Computed values

Crystal, Symmetry, System, Functional, ab-plane electron-phonon resistivity at room temperature [μΩ cm], Phonon-limited electrical resistivity ρ_c at room temperature [μΩ cm], Electron-phonon mass enhancement parameter λ, Electron mean free path (EMFP) at room temperature [nm]
Cu4BP, "P4/mmm, tetragonal", -, DFT (r2SCAN), 7.720, 10.26, 0.422, 8.998
Ca-Rh-Ga compound CaRh3Ga2, "P6/mmm, hexagonal", lattice fixed to that of LaRh3Ga2, DFT-PBEsol, 82.41, 9.200, 1.136, 6.764
hafnium gallium sulfide HfGaS, "P4/nmm, tetragonal", -, DFT (r2SCAN), 16.09, 271.6, 0.502, 8.449
Y-Ir-Ni-Al compound Y3IrNi2Al3, "P-62m, hexagonal", lattice fixed to that of Y3IrPd2Al3, DFT-PBEsol, 94.80, 33.09, 0.591, 2.959
LaPd2Ga3, P6/mmm, on the lattice of LaCu2Ga3, DFT (r2SCAN), 18.91, 18.50, 0.584, 6.562
scandium titanium boride ScTiB4, "P6/mmm, hexagonal", 2/2 superlattice, DFT (r2SCAN), 9.581, 18.02, 0.272, 15.38
Ir-Cu compound Ir2Cu, "I4/mmm, tetragonal", -, DFT (r2SCAN), 12.37, 10.71, 0.355, 7.483
Mo-W compound Mo2W7, "P-3m1, trigonal", -, DFT (r2SCAN), 6.201, 5.774, 0.287, 16.10